We ran r²SCAN on an O atom (bonded to 4 In; 2.65 Å from the defect) at interstitial H (charge +1; as a hydroxyl; nearest metals In at 2.5 Å, In at 2.5 Å, In at 3.0 Å, In at 3.0 Å and In at 3.0 Å) in amorphous multicomponent oxide with In, Ga and Zn cations in a mole ratio of 5:1:3 (remark: not checked against measurements; a learned potential made the glass; without the cell's charged background, about 0.2 eV higher per unit of positive charge; with the core hole its sign may differ) and found that its O 1s XPS binding energy shift (initial-state approximation) referenced to the mean of all O sites in the defect-free film is 0.01 eV and its initial-state O 1s core-level binding energy shift relative to the same atom in the defect-free structure is -0.05 eV.